Calculated properties

[r2SCAN] CdAl₂GeN₄(110) (space group Pmn2₁, #31): surface formation energy = 1.80 J/m^2
[band alignment in G0W0 (on r2SCAN's bands)] Be2TeSe (space group P-4m2), (100) surface: quasiparticle ionisation energy (IE) from G_0W_0 = 6.62 eV
[r2SCAN] Ca3BiMn4O12 (space group Pm): average volume per atom = 10.7 Å^3/atom
[r2SCAN] NbW₄(111) (space group C2/m, #12): surface formation energy = 3.28 J/m^2
[r2SCAN] AgMg₂GaS₄ (space group I-42m, #121): D_calc = 3.33 g cm⁻³, E_hull (compound itself excluded from the hull) = 12 meV/atom, cohesive energy per atom = 3.76 eV atom⁻¹
[r2SCAN] PtGeTe (space group P2₁3, #198): theoretical VBM–CBM gap = 0.37 eV
[r2SCAN+rVV10] corundum-type In2O3 (space group R-3c), (01-12) surface: semilocal ionization energy = 6.58 eV, CBM depth below vacuum (semi-local functional) = 4.76 eV [measured: In2O3 (Ia-3): ionisation energy 8.15 eV, electron affinity 4.3 eV]
[r2SCAN] Gd3AlO (space group Pm-3m), (111) surface: surface formation energy = 1.14 J/m^2
[r2SCAN] HoPd₅Si(113) (space group P4/mmm, #123): WF = 4.21 eV
[B3LYP] La7CeAg8O16 (space group R-3m): magnetic moment per atom = 0.03 μB/atom
[DD-r2SCANH with spin-orbit coupling] BaSrInNbO6 (space group F-43m): theoretical VBM–CBM gap = 6.07 eV
[r2SCAN] Ti4WIr3 (space group I4/mmm): shear modulus = 84 GPa, Young's modulus = 225 GPa